DFT results

Crystal, Space group, Theory, Remark, Mixing enthalpy with respect to Cm GaAl₃N₂As₂ and Cm BAl₃N₂As₂ [meV atom⁻¹]
GaBAl6N4As4, P1, DFT-HSE06, doubtful: it includes the strain energy of another functional's geometry, -0.492